[PBE0-D3(BJ)//ωB97X-D3(BJ)] gaseous Zn(CH2Ph)Cl, name: (benzyl)chlorozinc (remark: not checked against measurements): adiabatic ionization energy (AIE) = 8.08 eV, adiabatic EA = 0.59 eV, vertical detachment energy of the anion = 1.61 eV